Computed values

formula	system	functional	remark	result
baddeleyite (ZrO$_{2}$)	($\mathrm{H_{i}}$ + $\mathrm{La_{Zr}}$) complex, most stable geometry for each charge state	hybrid DFT (HSE06)	it may have changed its form; not checked against measurements	thermodynamic transition level ε(0/-2) relative to the valence band maximum under -2% biaxial strain in the (001) plane 4.142 eV
4H-SiC	($\mathrm{F_{i}}$ + $\mathrm{Mg_{Si}}$) complex, most stable geometry for each charge state	hybrid DFT (HSE06)	it may have changed its form; not checked against measurements	thermodynamic transition level ε(0/-1) relative to the valence band maximum under -2% biaxial strain in the (001) plane 1.083 eV